Computed values

crystal & symmetry & system & theory & result \\
\hline
CaMg$_{2}$Zn$_{2}$Sn$_{2}$ & R$\bar{3}$m, No. 166 & 119Sn Mössbauer spectrum & DFT-r2SCAN & Sn IS vs. CaSnO$_{3}$ or SnO$_{2}$ 1.98 mm/s; quadrupole splitting (QS) at the Sn site 0.32 mm/s; principal EFG component V$_{zz}$ at the Sn site -3.84 ×10²¹ V/m²; Sn quadrupolar asymmetry parameter η$_{Q}$ 0.00 \\
CuInHfSe2S & Cmcm & - & DFT-r2SCAN & principal EFG component V$_{zz}$ at the Cu site 1.62 ×10²¹ V/m²; Cu quadrupolar asymmetry parameter η$_{Q}$ 0.41; Cu quadrupolar coupling constant C$_{Q}$ (absolute value) 8.61 MHz; position of the highest-frequency peak in the copper NQR spectrum 4.42 MHz; principal EFG component V$_{zz}$ at the In site 1.70 ×10²¹ V/m²; In quadrupolar asymmetry parameter η$_{Q}$ 0.53 \\
BaCaRhGa & R3m, No. 160 & - & r2SCAN+rVV10 & number of electrons in occupied 5p states per Ba atom 6.0; occupied Ba 5p band centre relative to E$_{F}$ -14.21 eV; number of electrons in occupied 4d states per Rh atom 8.7; occupied Rh 4d band centre relative to E$_{F}$ -2.37 eV; number of electrons in occupied 4s states per Ga atom 1.5; occupied Ga 4s band centre relative to E$_{F}$ -6.65 eV \\
BaCu5Ga7 & Imm2 & - & DFT-r2SCAN & principal EFG component V$_{zz}$ at the Ba site 3.86 ×10²¹ V/m²; Ba quadrupolar asymmetry parameter η$_{Q}$ 0.47; Ba quadrupolar coupling constant C$_{Q}$ (absolute value) 22.0 MHz; position of the highest-frequency peak in the barium NQR spectrum 11.4 MHz \\